Computed values

With r²SCAN+rVV10, we obtain for Be2SiC2 in No. 73 a net magnetization of 0.00 μB/atom.
Calculations on ScGaO3 in No. 119 with r2SCAN yield a net magnetization of 0.00 μB/atom.
Calculations on Ra3PbO in No. 148 with r2SCAN yield a net magnetization of 0.00 μB/atom.
Calculations on HfTe3 in P21/m with r²SCAN+rVV10 yield a net magnetization of 0.00 μB/atom.
Calculations on Ag3CdIn4 in No. 139 with r²SCAN+rVV10 yield a net magnetization of 0.00 μB/atom.
With r2SCAN, we obtain for Ta2O3F3 in No. 199 a net magnetization of 0.12 μB/atom.
Calculations on Ga2Se5 in I4/m with HSE06 yield a net magnetization of 0.00 μB/atom.
With r2SCAN, we obtain for V3CAs in No. 63 a net magnetization of 0.00 μB/atom.
With r²SCAN+rVV10, we obtain for HfSn2S4 in Pnma a net magnetization of 0.00 μB/atom.
With r2SCAN, we obtain for Cs2Rb2TiO4 in No. 2 a net magnetization of 0.00 μB/atom.
Calculations on TaAlC2 in No. 166 with PBEsol yield a net magnetization of 0.00 μB/atom.
With r2SCAN, we obtain for In6Ga in No. 57 a net magnetization of 0.00 μB/atom.
With r2SCAN, we obtain for ZrPtBe in No. 62 a net magnetization of 0.00 μB/atom.
With PBEsol, we obtain for BaNb3O6 in No. 189 a net magnetization of 0.00 μB/atom.
With r2SCAN, we obtain for Fe3Te in No. 129 a net magnetization of 1.64 μB/atom.
With r²SCAN+U, we obtain for Nb3MoO8 in No. 8 a net magnetization of 0.00 μB/atom.